Simulation summary

crystal; space group; functional; remark; effective mass of electrons [m_e]
Mg2CdZnSe4; P-42m; r2SCAN meta-GGA; -; 0.17
IrCdRbBr₆; P312, trigonal; r2SCAN meta-GGA; doubtful; 4.70
Mg₄SrS₂O₃; Cm, monoclinic; DFT (PBEsol); -; 0.30
K2Na2SeTe; P4mm; DFT (PBEsol); -; 0.23